Hf₂Si₂O₅N₂ (amorphous), reaction Si-O + H2 → Si-H + H-O of one molecule with one Si-O bond, at one 1.63 Å bond picked for a low product, with the attacked Si bonded to 1 O and 3 N, and the leaving O to 1 Si and 2 Hf at angles of 123° and 126° to the bond by PBE0-D3(BJ) on r²SCAN+rVV10 geometries (remark: not checked against measurements; a learned potential made the glass; the search is unsure in glasses with a metal) → initial-state energy (molecule next to the bond) referenced to the free gas and the bare glass -0.25 eV
In₂O₃ (amorphous), reaction In-O + NH3 → In-NH2 + H-O of one molecule with one In-O bond, reacting bond 2.15 Å, picked for a low product, attacked In CN(O) = 6, leaving O CN(In) = 4, angles to the bond 95°/103°/124° by r²SCAN+rVV10 (remark: not checked against measurements; a learned potential made the glass; the search is unsure in glasses with a metal) → initial-state energy (molecule next to the bond) referenced to the free gas and the bare glass 0.84 eV